First-principles data

CuCo2Y2 [C2/c, No. 15] | r²SCAN | average volume per atom 18.0 Å^3/atom